First-principles data

[r2SCAN] MgZnO2, Pmc2₁ phase, with 6.25% of Mg replaced by Nb (1.3 × 10^21 cm^-3), chemically ordered alloy, periodic neutral impurities, r2SCAN lattice of the undoped host, spin-orbit coupling neglected (remark: the same calculation in HSE06 missed its lab check): Drude optical mass parallel to a for the undoped host bands rigidly filled with the same number of conduction electrons = 0.496 m₀, optical effective mass along b of the undoped host in the rigid-band approximation at the same electron concentration = 0.516 m₀, optical effective mass along the c axis (undoped host, rigid bands, same electron concentration) = 0.505 m₀
[LAK on r2SCAN geometries] MgZnO2 (Pmc2₁) with 3.12% Sb on the Zn site, 6.6×10²⁰ Sb atoms/cm³, ordered alloy, periodic neutral dopants, undoped r2SCAN lattice, site symmetry m, no SOC (remark: the same calculation in HSE06 missed its lab check; another form is close in energy, and other methods may prefer it): Drude optical mass parallel to a for the undoped host bands rigidly filled with the same number of conduction electrons = 0.432 m₀, optical effective mass along b of the undoped host in the rigid-band approximation at the same electron concentration = 0.449 m₀, optical effective mass along the c axis (undoped host, rigid bands, same electron concentration) = 0.442 m₀